Calculated properties

We ran DFT (r2SCAN) on cubic LaPd₃S₄ (space group Pm3̄n) and found that its vibrational free energy (50 K) is 36 meV/atom, its vibrational free energy (100 K) is 32 meV/atom, its vibrational free energy (200 K) is 15 meV/atom, its vibrational free energy (298 K) is -13 meV/atom, its vibrational free energy (600 K) is -140 meV/atom and its vibrational free energy (1000 K) is -367 meV/atom.
When Cs2NiP2S6 (space group P21/c) is calculated with r²SCAN+rVV10, the vibrational free energy (50 K) is 41 meV/atom, the vibrational free energy (100 K) is 36 meV/atom, the vibrational free energy (200 K) is 16 meV/atom, the vibrational free energy (298 K) is -13 meV/atom, the vibrational free energy (600 K) is -144 meV/atom and the vibrational free energy (1000 K) is -375 meV/atom.
We ran DFT (r2SCAN) on monoclinic Ho₂O₂(SO₄) (holmium oxysulfate) (space group C2/c) and found that its vibrational free energy (50 K) is 82 meV/atom, its vibrational free energy (100 K) is 80 meV/atom, its vibrational free energy (200 K) is 71 meV/atom, its vibrational free energy (298 K) is 55 meV/atom, its vibrational free energy (600 K) is -28 meV/atom and its vibrational free energy (1000 K) is -190 meV/atom.
We ran r²SCAN+rVV10 on orthorhombic Ba₂AlSbSe₅ (space group Cmc2₁) and found that its vibrational free energy (50 K) is 23 meV/atom, its vibrational free energy (100 K) is 17 meV/atom, its vibrational free energy (200 K) is -9 meV/atom, its vibrational free energy (298 K) is -47 meV/atom, its vibrational free energy (600 K) is -205 meV/atom and its vibrational free energy (1000 K) is -475 meV/atom.
When monoclinic europium diiodide is calculated with r²SCAN+rVV10, the vibrational free energy (50 K) is 11 meV/atom, the vibrational free energy (100 K) is 0.0 meV/atom, the vibrational free energy (200 K) is -37 meV/atom, the vibrational free energy (298 K) is -87 meV/atom, the vibrational free energy (600 K) is -284 meV/atom and the vibrational free energy (1000 K) is -605 meV/atom.
When rhombohedral Ba₂Nb₁₅O₃₂ (space group R3̄) is calculated with DFT (r2SCAN), the vibrational free energy (50 K) is 64 meV/atom, the vibrational free energy (100 K) is 63 meV/atom, the vibrational free energy (200 K) is 53 meV/atom, the vibrational free energy (298 K) is 37 meV/atom, the vibrational free energy (600 K) is -51 meV/atom and the vibrational free energy (1000 K) is -223 meV/atom.
We ran DFT (r2SCAN) on rhombohedral La₆SbO₁₂ (space group R3̄) and found that its vibrational free energy (50 K) is 49 meV/atom, its vibrational free energy (100 K) is 46 meV/atom, its vibrational free energy (200 K) is 34 meV/atom, its vibrational free energy (298 K) is 12 meV/atom, its vibrational free energy (600 K) is -94 meV/atom and its vibrational free energy (1000 K) is -293 meV/atom.
When orthorhombic Ag₃AsS₄ (silver tetrathioarsenate) (space group Pmn2₁) is calculated with DFT (r2SCAN), the vibrational free energy (50 K) is 30 meV/atom, the vibrational free energy (100 K) is 23 meV/atom, the vibrational free energy (200 K) is -3 meV/atom, the vibrational free energy (298 K) is -38 meV/atom, the vibrational free energy (600 K) is -190 meV/atom and the vibrational free energy (1000 K) is -451 meV/atom.
When hexagonal Ba₃(BO₃)As (space group P6₃/mmc) is calculated with DFT (r2SCAN), the vibrational free energy (50 K) is 58 meV/atom, the vibrational free energy (100 K) is 54 meV/atom, the vibrational free energy (200 K) is 35 meV/atom, the vibrational free energy (298 K) is 7 meV/atom, the vibrational free energy (600 K) is -115 meV/atom and the vibrational free energy (1000 K) is -332 meV/atom.
We ran r²SCAN+rVV10 on orthorhombic MgCd₂Se₃ (space group Imm2) and found that its vibrational free energy (50 K) is 26 meV/atom, its vibrational free energy (100 K) is 20 meV/atom, its vibrational free energy (200 K) is -5 meV/atom, its vibrational free energy (298 K) is -41 meV/atom, its vibrational free energy (600 K) is -195 meV/atom and its vibrational free energy (1000 K) is -458 meV/atom.
When cubic GaSi₂₃ (space group Pm3̄n) is calculated with DFT (r2SCAN), the vibrational free energy (50 K) is 57 meV/atom, the vibrational free energy (100 K) is 54 meV/atom, the vibrational free energy (200 K) is 43 meV/atom, the vibrational free energy (298 K) is 25 meV/atom, the vibrational free energy (600 K) is -72 meV/atom and the vibrational free energy (1000 K) is -256 meV/atom.
When cubic GaCr₄Se₈ (space group F4̄3m) is calculated with DFT (r2SCAN), the vibrational free energy (50 K) is 30 meV/atom, the vibrational free energy (100 K) is 26 meV/atom, the vibrational free energy (200 K) is 7 meV/atom, the vibrational free energy (298 K) is -23 meV/atom, the vibrational free energy (600 K) is -159 meV/atom and the vibrational free energy (1000 K) is -398 meV/atom.